DFT results

CH₂CHCHO* on Rh(111) by rev-vdW-DF2 -> shortest C–Rh bond length between adsorbate and surface 2.11 Å, shortest O–Rh bond length between adsorbate and surface 2.18 Å, largest C-H bond length inside the adsorbate 1.10 Å, longest C–C bond in the adsorbed species 1.46 Å, intramolecular C–O bond length of the adsorbed species 1.36 Å